DFT results

Within PBEsol+DMFT, FeGaGe (Fddd) is found to have a maximum long-time d-shell magnetic moment in the paramagnetic phase of 0.829 Bohr magnetons and a largest unscreened (instantaneous) d-shell local moment of 1.839 Bohr magnetons. Within PBEsol+DMFT, Ag substituting for Zn (next to 4 Mn and 8 Zn) in MnAuZn6 (P4/mmm) (16.7% Ag) is found to have a maximum long-time d-shell magnetic moment in the paramagnetic phase of 3.137 Bohr magnetons and a largest unscreened (instantaneous) d-shell local moment of 3.320 Bohr magnetons. Within PBEsol+DMFT, FeCo3Ni2(11-20) surface (P3m1) (3.7 Å film) is found to have a maximum long-time d-shell magnetic moment in the paramagnetic phase of 2.610 Bohr magnetons and a largest unscreened (instantaneous) d-shell local moment of 2.821 Bohr magnetons. Within PBEsol+DMFT, a thin film exposing the (100) face of TiPd2Sn (about 8 Å thick ({110} on the underlying tetragonal axes)) is found to have a maximum long-time d-shell magnetic moment in the paramagnetic phase of 0.688 Bohr magnetons, a largest unscreened (instantaneous) d-shell local moment of 1.723 Bohr magnetons and a quasiparticle mass renormalization of 1.367. Within PBEsol+DMFT, Zn_Mn (site 2 of 2) in CrMn3S6 (R-3) (1 in 9) is found to have a maximum long-time d-shell magnetic moment in the paramagnetic phase of 4.153 Bohr magnetons and a largest unscreened (instantaneous) d-shell local moment of 4.246 Bohr magnetons. Ta4CrC4 (I4/m) was studied in PBEsol+DMFT, where its maximum long-time d-shell magnetic moment in the paramagnetic phase equals 0.634 Bohr magnetons, its largest unscreened (instantaneous) d-shell local moment equals 2.090 Bohr magnetons and its quasiparticle mass renormalization equals 1.405. Within PBEsol+DMFT, BaSr2Fe2O6(1 0 1) surface (I4/mmm) (3.8 Å film) (remark: not the ground state) is found to have a maximum long-time d-shell magnetic moment in the paramagnetic phase of 4.691 Bohr magnetons and a largest unscreened (instantaneous) d-shell local moment of 4.720 Bohr magnetons. CaRhN (P4/mmm) was studied in PBEsol+DMFT, where its maximum long-time d-shell magnetic moment in the paramagnetic phase equals 0.076 Bohr magnetons, its largest unscreened (instantaneous) d-shell local moment equals 1.228 Bohr magnetons and its quasiparticle mass renormalization equals 1.110. Within PBEsol+DMFT, CaNiO3(11-20) surface (R-3c) (5.3 Å film) is found to have a maximum long-time d-shell magnetic moment in the paramagnetic phase of 0.020 Bohr magnetons and a largest unscreened (instantaneous) d-shell local moment of 1.259 Bohr magnetons. Within PBEsol+DMFT, CsCr5Se8 (C2/m) is found to have a maximum long-time d-shell magnetic moment in the paramagnetic phase of 3.212 Bohr magnetons and a largest unscreened (instantaneous) d-shell local moment of 3.422 Bohr magnetons. Co2Al3 (P-3m1) was studied in PBEsol+DMFT, where its maximum long-time d-shell magnetic moment in the paramagnetic phase equals 0.171 Bohr magnetons, its largest unscreened (instantaneous) d-shell local moment equals 1.332 Bohr magnetons and its quasiparticle mass renormalization equals 1.335. TaCo3 (I4/mmm) was studied in PBEsol+DMFT, where its maximum long-time d-shell magnetic moment in the paramagnetic phase equals 0.292 Bohr magnetons, its largest unscreened (instantaneous) d-shell local moment equals 1.457 Bohr magnetons and its quasiparticle mass renormalization equals 1.515. Pb_Sb in La3Co3Sb (P63/m) (1 in 4) was studied in PBEsol+DMFT, where its maximum long-time d-shell magnetic moment in the paramagnetic phase equals 0.635 Bohr magnetons and its largest unscreened (instantaneous) d-shell local moment equals 1.555 Bohr magnetons. Within PBEsol+DMFT, Cs2MnCl6 (Fm-3m) is found to have a maximum long-time d-shell magnetic moment in the paramagnetic phase of 3.245 Bohr magnetons and a largest unscreened (instantaneous) d-shell local moment of 3.454 Bohr magnetons. Within PBEsol+DMFT, Na_Mo in gamma-molybdenum monocarbide (P-6m2) (1 in 18) is found to have a maximum long-time d-shell magnetic moment in the paramagnetic phase of 0.091 Bohr magnetons and a largest unscreened (instantaneous) d-shell local moment of 1.719 Bohr magnetons. TaNb4Fe (C2/m) was studied in PBEsol+DMFT, where its maximum long-time d-shell magnetic moment in the paramagnetic phase equals 0.399 Bohr magnetons, its largest unscreened (instantaneous) d-shell local moment equals 1.880 Bohr magnetons and its quasiparticle mass renormalization equals 1.234. Within PBEsol+DMFT, V4W5 (I4/mmm) is found to have a maximum long-time d-shell magnetic moment in the paramagnetic phase of 0.154 Bohr magnetons, a largest unscreened (instantaneous) d-shell local moment of 1.808 Bohr magnetons and a quasiparticle mass renormalization of 1.128. CsFeGaF6 (P312) was studied in PBEsol+DMFT, where its maximum long-time d-shell magnetic moment in the paramagnetic phase equals 3.923 Bohr magnetons and its largest unscreened (instantaneous) d-shell local moment equals 3.933 Bohr magnetons. Within PBEsol+DMFT, CaTi2O4 (Cmcm) is found to have a maximum long-time d-shell magnetic moment in the paramagnetic phase of 0.223 Bohr magnetons and a largest unscreened (instantaneous) d-shell local moment of 1.336 Bohr magnetons. Within PBEsol+DMFT, Va_Ir× (site 1 of 2) in HfMnIr2 (Pmmm) (32-atom cell) is found to have a maximum long-time d-shell magnetic moment in the paramagnetic phase of 3.713 Bohr magnetons and a largest unscreened (instantaneous) d-shell local moment of 3.853 Bohr magnetons. Ta4TiVO12 (Cm) was studied in PBEsol+DMFT, where its maximum long-time d-shell magnetic moment in the paramagnetic phase equals 2.850 Bohr magnetons and its largest unscreened (instantaneous) d-shell local moment equals 2.969 Bohr magnetons. Within PBEsol+DMFT, Co_Zn in orthorhombic zinc silicon nitride (1 in 8) is found to have a maximum long-time d-shell magnetic moment in the paramagnetic phase of 2.805 Bohr magnetons and a largest unscreened (instantaneous) d-shell local moment of 2.843 Bohr magnetons. PdAgF4 (C2/c) was studied in PBEsol+DMFT, where its maximum long-time d-shell magnetic moment in the paramagnetic phase equals 0.970 Bohr magnetons and its largest unscreened (instantaneous) d-shell local moment equals 1.223 Bohr magnetons. CaMnNiP2(1 0 0) surface (I-4m2) (7.5 Å film) was studied in PBEsol+DMFT, where its maximum long-time d-shell magnetic moment in the paramagnetic phase equals 2.938 Bohr magnetons and its largest unscreened (instantaneous) d-shell local moment equals 3.197 Bohr magnetons.